## Au1 Co1 Sn2 [P-3m1]
r2SCAN meta-GGA results
cell volume per atom: 19.3 Å³/atom